Task: estimate the PBEsol result for a sheet of SrHI.
Answer: EA 2.62 eV

Q: What does HSE06 give for the (100) surface plane of ordered Ge2.5Si1.5C [Imm2, orthorhombic] (7.2 Å film)?
A: The N(E) within ~0.2 eV of EF is 0.186 states/eV per atom.

Q: What does HSE06 give for the (101) surface plane of Fe5Co4Ni [P4/m, tetragonal] (10.3 Å film) (remark: doubtful: it includes the strain energy of another functional's geometry)?
A: The E_surf is 2.61 J/m^2.

Q: What does PBEsol give for the (001) surface plane of ordered Ge0.4Si0.6 [C2/c, monoclinic] (12.4 Å film, hydrogen-capped)?
A: The EA is 3.66 eV.